DFT results

Crystal  Case  Theory  ⟨d_NN⟩ [Å]  Thickness excluding van der Waals radii [Å]  Shortest interatomic distance between a substituted site and the remainder of the film [Å]
intermetallic TiRuRhZn  (110) film, thickness of about 8 Å, with substitution of the outermost Rh by Ir  PBEsol  2.518  7.015  2.525